{"compound": "aqueous hydrolysis step [GeCl3(OH)2]⁻ + H2O → [GeCl3(OH)3]²⁻ + H⁺", "method": "r²SCAN-D4/SMD//B3LYP-D4 with no outer waters and a literature proton hydration energy", "remark": "the same calculation in ωB97M-V/SMD missed its lab check; the method's mean absolute error on like measurements is 4.0 log units", "pKa at 25 °C": 12.1}
{"compound": "SiO2 on (001)-oriented Si with 1.5% compressive biaxial strain applied", "system": "O atom (bonded to 2 Si at 1.61 Å with an angle of 142°; 5.8 Å into the amorphous SiO2 from the interface) in a stack", "method": "r²SCAN ΔSCF on HSE06 geometries", "remark": "atoms' shifts narrowly missed their lab check; one small model of the interface", "core-level O 1s binding-energy shift (relative to the mean line inside the amorphous SiO2) [eV]": -0.04}